First-principles data

interstitial O in a non-crystalline In-Ga-Zn mixed oxide (In:Ga:Zn = 1:4:1 by moles of metal), at a site where it rests at charge 0 as a peroxide ion, with O bonded to Zn at 1.96 Å, Ga at 2.08 Å, and O bonded to Ga at 1.88 Å, Zn at 2.08 Å; r2SCAN (remark: a learned potential made the glass; not checked against measurements, and a related check on crystals missed; one site in one model); charge-state transition level (0/2-) referenced to the VBM 1.25 eV
reaction Ta((CH3)3CN)(N(CH3)2)2* → Ta((CH3)3CN)(N(CH3)2)* + N(CH3)2* on Al-terminated Al3Ta(110); harmonic transition-state theory on optB88-vdW//rev-vdW-DF2 (remark: the same calculation in rev-vdW-DF2 missed its lab check on barriers); lg(k_fwd/s⁻¹) at 200 °C 6.7; lg(k_fwd/s⁻¹) at 300 °C 7.9; lg(k_fwd/s⁻¹) at 400 °C 8.7; log10 of the site-normalized backward rate constant in s⁻¹ at unit coverages, 300 °C 4.2
amorphous In-Ga-Zn-O (In:Ga:Zn = 1:3:2), Zn atom (bonded to 5 O; 2.72 Å from the defect) at interstitial H (charge -1; as a hydroxyl; nearest metals Zn at 2.4 Å, In at 2.7 Å, Ga at 2.7 Å, Zn at 2.7 Å and In at 2.8 Å); HSE06 on r²SCAN geometries (remark: such values missed their lab check; a learned potential made the glass; metals trap two of the electrons, and in HSE06 such forms are almost never as stable as charge +1; includes a lasting rearrangement of the glass); ⁶⁷Zn C_Q -28.2 MHz
Zn in place of In close to the boundary between an amorphous Al2O3 film and the underlying bixbyite-structure In2O3(001), 3.9 Å into the bixbyite In2O3 from interface 1; HISS (remark: one site in one model; the same calculation in HSE06 missed its lab check); (+1/-1) charge-transition level measured from the valence-band top of bixbyite In2O3 1.39 eV
Al3Zr in #139, substitutional Ni (Ni_Zr) in the off-centre configuration, D023 structure; RPBE (remark: not checked against measurements); formation energy relative to the most stable Ni site in the extreme Al-rich limit, where a native defect has zero formation energy 0.00 eV; formation energy relative to the most stable Ni site in the extreme Zr-rich limit, where a native defect has zero formation energy 2.50 eV; relative formation energy of Ni (most stable site = 0) at chemical potentials midway between the two limits 0.87 eV
substrate-free ZrO2 film with a thickness of 8 cation layers, cut parallel to the (011) plane of the polar Pca21 crystal, polar axis c, with 3 × (O replaced by NH) on each face per 38 Å² cell; r²SCAN+rVV10 (remark: not checked against measurements; includes the effect of the field from its faces' net charge; it may have no barrier to the lower form; rough, as the bare film leaves this phase; only metastable); substitution energy relative to the clean slab, per O replaced by NH, with NH3 as reactant and H2O as by-product (negative if exothermic) 1.269 eV
α-quartz SiO2(0001) with 9.7 geminal silanols per nm², recoil ejection of O from the surface, kick along the outward normal to the O atom, which has 2 O-Si bonds to the surface and lies 1.51 Å below the highest atom, 1.44 nm² cell at 0 K; r²SCAN molecular dynamics (remark: not checked against measurements); estimated outward kinetic energy of the ejected O atom after a recoil of 12.93 eV 0.48 eV; estimated outward kinetic energy of the ejected O atom after a recoil of 13.71 eV 1.49 eV
Cu(111) (clean surface), reaction Mo(MeCp)(CO)2(NO) → Mo(MeCp)(CO)2* + NO* (Mo(MeCp)(CO)2(NO) = dicarbonyl(methylcyclopentadienyl)(nitrosyl)molybdenum), 0.88 nm² cell, gas at 10 Pa; transition-state theory on rev-vdW-DF2//r²SCAN+rVV10 (remark: this method missed its lab check on sticking probabilities; a structure isn't fully relaxed; the product can fall back, so it assumes a further step that takes 1 s); log10 of net reaction events per site per second at 150 °C, disregarding competing reactions -6.5; log10 of net reaction events per site per second at 250 °C, disregarding competing reactions -8.1; log10 of net reaction events per site per second at 350 °C, disregarding competing reactions -9.1; log10 of net reaction events per site per second at 450 °C, disregarding competing reactions -9.8